Calculated properties

Compound & Symmetry & Theory & V/N [Å³/atom] \\
\hline
Ba₅In & P4/mmm, No. 123 & MACE-MPA-0 (machine-learned potential) & 55 \\
GeSi₄C & Cm, No. 8 & mBEEF & 17 \\